First-principles data

According to r2SCAN, NaAuSn (Imm2) has a net magnetic moment μ of 0.00 Bohr magnetons per atom.
At the PBEsol level, Nb4HfSb4 (I4/m) shows a net magnetic moment μ of 0.00 Bohr magnetons per atom.
According to r2SCAN+U+rVV10, Mn2Ga2S5 (P-3m1) has a net magnetic moment μ of 0.00 Bohr magnetons per atom.
At the r2SCAN level, Ir7Y3B2 (R-3m) shows a net magnetic moment μ of 0.00 Bohr magnetons per atom.